Simulation summary

According to LDA, zinc-blende boron nitride has a relative energy vs. the P63/mmc polymorph of -71.92 meV per atom.
At the r2SCAN level, TaVO5 in Pm (at 6 GPa) shows a hole effective mass (harmonic mean over directions) of 1.705 m_e.
At the PET-OMat-S (machine-learned potential) level, trihafnium tetranitride in I4̄3d shows a volume of 15.5 Å^3/atom.
At the revPBE level, CsCl-type MgLi shows a volume of 20.9 Å^3/atom.
According to PBE+D3, indium(II) telluride in P6₃/mmc (-3.6% (0001) biaxial strain) has a strain energy per atom of 19.58 meV per atom and an average of the two in-plane principal stresses (tension taken as positive) of -2.492 GPa.
At the r2SCAN level, Zr4AgCu in C2/m shows a heat of formation of -0.11 eV/atom.
At the PBE level, Hf2SiN4 in I-42d shows a hole effective mass (harmonic mean over directions) of 0.971 m_e.
Experiment gives MnAu2 (I4/mmm) an ordered moment of 3 μB (CaC2 type, for Mn). At the PBEsol level, MnAu2 in I4/mmm shows a density of states within about 0.2 eV of the Fermi energy of 0.332 states/eV per atom, a ⟨vF⟩ of 7.853 10⁵ m/s, an electron spin polarization in an energy window around EF of -4.65 % and a largest local spin magnetic moment μ_spin of 3.897 μB.
According to PBEsol, Zn₄Ca₃As₄ in Immm (under 10 GPa pressure) has a density of states within about 0.4 eV of the Fermi energy of 0.170 states/eV per atom.
According to LDA, SnC4 in R3m has a density of states within about 0.2 eV of the Fermi energy of 0.293 states/eV per atom.
According to SevenNet-l3i5 (machine-learned potential), GaAgNi₈Zr₂ in R3m has a GH of 51.72 GPa, a Hill Young's modulus EH of 142.5 GPa, a C11 of 274.0 GPa, a C12 of 160.6 GPa, a C13 of 147.5 GPa and a C33 of 288.1 GPa.
In the lab, SiC (P63mc) shows a formation enthalpy of -66.6 kJ/mol (4H). According to LDA, 4H-carborundum in P6₃mc (remark: doubtful: it includes the strain energy of another functional's geometry) has a heat of formation of -0.25 eV/atom.